Within r2SCAN ΔSCF, the O atom (of those within 4 Å) whose 1s level changes most at an O vacancy holding one H (charge +1) in amorphous In-Zn oxide (In:Zn = 1:2) (remark: not checked against measurements; a learned potential made the glass; some sites include a lasting rearrangement of the glass) is found to have a scatter (1σ) of the core-level O 1s binding-energy shift (over 6 sites) of 0.23 eV. A substitutional beryllium impurity at the indium site (BeIn) in bixbyite In2O3 (q = -1, 6-fold coordinated In site, host In–O bond lengths 2.13–2.23 Å) was studied in r2SCAN (remark: such values missed their lab check, which had only other elements), where its initial-state In 3d binding-energy shift from the perfect crystal (mean over 2 atoms 4.1 Å from the defect's centre) equals -0.70 eV and its initial-state In 3d binding-energy shift from the perfect crystal (one atom 4.4 Å from the defect's centre) equals -0.48 eV. Within ωB97M-V//ωB97X-D3(BJ), the gas-phase dissociation CoCl2(OH2)⁻ (in loosely held pieces) → CoCl(OH2)⁻ (as loosely held pieces) + Cl (remark: not checked against measurements; a ground state's spin is unsure) is found to have a dissociation energy at 0 K of 5.27 eV. An O atom (bonded to 3 In and 1 Ga at 1.99 to 2.46 Å) in amorphous indium gallium zinc oxide with an atomic ratio of In:Ga:Zn = 10:1:1 (quenched sample no. 3, free of defects) was studied in LAK on r2SCAN geometries (remark: such values missed their lab check; a learned potential made the glass), where its quadrupole coupling C_Q of ¹⁷O equals 1.10 MHz. The adsorbed product of the step HfCl3* → HfCl2* + Cl* (earlier: HfCl4 dissociates at its bond to Cl) on bare anatase TiO2(101) (coverage 0.86 per nm²) was studied in r2SCAN on r2SCAN+rVV10 geometries (remark: the product may have lower forms), where its shift of the vacuum level by the adsorbate (relative to the adsorbate-free surface) equals 0.97 eV. Within rev-vdW-DF2//r2SCAN+rVV10, the reaction Hf(OtBu)4 → C16H35HfO4* + H* (by C-H scission; Hf(OtBu)4 = tetrakis(tert-butoxo)hafnium) at a full inhibitor layer of ethanol (bound by EtOH → C2H5O* + ½ H2; 4.7 per nm²) on bare Cu(111) (1.48 nm² cell) (remark: not checked against measurements; the inhibitors move aside, over an unknown barrier) is found to have a reaction energy (from the separated reactants to the adsorbed products) of 0.73 eV. Fe adatom on a freestanding 2H-WS2 monolayer was studied in rev-vdW-DF2 (remark: such values missed their lab check), where its transition level above valence band (+1/0) equals 0.58 eV, its transition level below conduction band (+1/0) equals 1.28 eV and its transition level relative to the vacuum level (+1/0) equals -5.35 eV. B trapped at a vacancy of Al in RhAl (Pm-3m) (B coordinated by 4 Rh and 1 Al) was studied in r2SCAN, where its shortest B-Rh distance equals 2.18 Å, its shortest B-Al distance equals 2.41 Å and its distance of B from the nearest ideal Al site (a vacated one) equals 0.64 Å. Within HSE06 on r2SCAN geometries, an O atom (bonded to 2 In and 1 Ga; to 3 In and 1 Ga without the defect; 2.84 Å from the defect) at an O vacancy (charge +2; the missing O was bonded to 1 In and 2 Ga; nearest metals In at 2.1 Å, Ga at 2.2 Å, Ga at 2.3 Å, Ga at 2.7 Å and Ga at 3.2 Å) in amorphous ternary oxide containing indium and gallium in a mole ratio of 1 to 1 (remark: such values missed their lab check; a learned potential made the glass; includes a lasting rearrangement of the glass) is found to have a quadrupole coupling C_Q of ¹⁷O of 4.14 MHz. the C2H2 adsorbate on the Ni/Si-terminated NiSi(111) slab with a pre-existing Si adlayer of 13.0 atoms nm⁻² (1.16 nm² of surface per periodic cell) was studied in RPBE//rev-vdW-DF2 (remark: the same calculation in rev-vdW-DF2 missed its lab check on clean surfaces), where its adsorption energy (negative if bound) equals -1.74 eV and its change in adsorption energy from the clean surface (positive if weaker) equals 0.50 eV. The reaction HfCp(NMe2)3 → C11H22HfN3* + H* (by C-H scission; HfCp(NMe2)3 = (cyclopentadienyl)tris(dimethylamido)hafnium) at a full inhibitor layer of bis(dimethylamino)dimethylsilane (bound by SiMe2(NMe2)2 → SiC6H17N2* + ½ H2; 1.9 per nm²) on Ru (0001), bare (in-plane cell area 1.57 nm², pressure of the gas 10 Pa) was studied in transition-state theory on r2SCAN+rVV10 (remark: not checked against measurements; an unconfirmed saddle; the inhibitors move aside, over an unknown barrier; with estimated vibrations), where its Arrhenius activation energy of the reaction from the adsorbed state (250 °C) equals 0.91 eV, its log10 of the prefactor of the reaction from the adsorbed state in s⁻¹ (250 °C) equals 8.4, its log10 of the rate constant of the reaction from the adsorbed state in s⁻¹ (250 °C) equals -0.4, its log10 of the reverse rate constant in s⁻¹ (250 °C) equals 5.5 and its log10 of the reaction probability per collision (250 °C) equals -12.9. O atom loss from gas-phase ReO2F2⁻ to give ReOF2⁻ was studied in ωB97M-V//ωB97X-D3(BJ) (remark: not checked against measurements; a ground state's spin is unsure), where its dissociation energy at 0 K equals 6.52 eV.